orthorhombic HgCuSBr (Pna2₁), temperature: 200 by Boltzmann equation in PET-MAD, on a structure that the potential relaxed and DFT didn't -> relative coherence contribution to the lattice thermal conductivity at 200 K (BTE, machine-learned potential) 19 %, fraction of the scattering of heat-carrying phonons arising from four-phonon (4ph) processes at 200 K in a Boltzmann transport calculation with a machine learning interatomic potential (MLIP) 16 %, MLIP-BTE mean free path Λ_50 at 50% thermal conductivity accumulation at 200 K 17.9 nm